the bands' velocities (r2SCAN, with PBEsol's spin-orbit correction) run on B2 WMo (space group Pm-3m) finished: plasma energy in r2SCAN, with any correction for spin-orbit coupling = 6.92 eV
r²SCAN run on LaRh2B2C (space group I4/mmm) finished: energy of formation = -0.65 eV/atom
r2SCAN+rVV10 run on In3Se2S2 (space group Cm, monoclinic) finished: density = 5.19 g/cm³, energy above competing phases = 69 meV/atom, cohesive energy = 3.43 eV/atom
Boltzmann equation in r2SCAN run on molybdenum trifluoride (MoF3) (space group R-3c, rhombohedral) finished: share of the lattice thermal conductivity that is tunnelling between modes at 300 K by the Boltzmann equation in r2SCAN = 5.49 %, mean width of the phonons, as a share of their frequency, at 300 K by the Boltzmann equation in r2SCAN = 2.65 %
r2SCAN with the gap of HSE06, with independent particles run on ordered Hg0.25Cd0.75Te (space group I-42m, tetragonal) finished: highest principal refractive index at 1550 nm = 2.95
r²SCAN run on CaRh3C (space group Pm-3m) finished: volume = 14.1 Å³/atom
r2SCAN+rVV10 run on Sc5Sb4Te (space group C2/m, monoclinic) finished: energy of formation = -1.20 eV/atom
r2SCAN+rVV10 run on InZnAsTe (space group R3m, rhombohedral), (01-12) facet (remark: may be polar) finished: surface energy = 0.76 J/m2
r²SCAN run on Hf6CN5 (space group C2/m) finished: energy of formation = -1.79 eV/atom
r²SCAN run on yttrium gallium oxide (Y3GaO6) (space group R-3, rhombohedral), spin polarization neglected finished: volume = 13.4 Å³/atom
r²SCAN run on strontium copper scandium telluride (SrCuScTe3) (space group Pnma, orthorhombic) finished: calculated least direct gap = 0.52 eV
r2SCAN+rVV10 run on mercury cadmium selenide (HgCd2Se3) (space group Imm2, orthorhombic), temperature: 300 finished: lattice thermal conductivity along c at 300 K by the Boltzmann equation in r2SCAN = 0.87 W/(m K)
HSE06 run on gadolinium neptunium telluride (GdNpTe4) (space group Imm2, orthorhombic) finished: calculated band gap = 0.00 eV
r2SCAN, with HSE06's ε∞ run on Ti2Si2O7 (space group C2/m, monoclinic) finished: static permittivity = 9.2
Meep, on r2SCAN run on Co2GeAs (space group P21/c, monoclinic) finished: wire-grid extinction ratio at 365 nm = 35.4 dB, wire-grid transmittance at 365 nm = 63 %
DD-r2SCANH with spin-orbit coupling run on indium aluminum sulfide (InAlS3) (space group P61, hexagonal) finished: excess of the least direct gap over the band gap by DD-r2SCANH = 0.13 eV